Compound  Space group  Case  Method  Result
SnNi₂Sb  -  slab model of the (010) surface, slab thickness of about 10 Å, surface indexed in the ordered cell  r2SCAN  density of states N(E) averaged over approximately E_F ± 0.2 eV 0.558 states/eV per atom
Co₄FeGe  C2/m, No. 12  (100) surface, film thickness 14.9 Å  HSE06  density of states N(E) averaged over approximately E_F ± 0.2 eV 0.212 states/eV per atom; degree of spin polarisation around E_F 2.09 %; largest on-site spin moment 3.192 Bohr magnetons
Au₄HfSc  -  slab model of the (010) surface, t_film ≈ 9 Å, surface ∥ parent {100}_tet, Ag replacing the outermost Au  r2SCAN  density of states N(E) averaged over approximately E_F ± 0.2 eV 0.463 states/eV per atom
Ni₃Rh  Pm3̄m, No. 221  (111) surface, film thickness 6.2 Å  HSE06  density of states N(E) averaged over approximately E_F ± 0.2 eV 0.243 states/eV per atom; degree of spin polarisation around E_F -14.83 %; largest on-site spin moment 1.142 Bohr magnetons